moschelite (HgI) (at 2 GPa) was studied in LDA, where its computed minimum direct band gap equals 1.668 eV.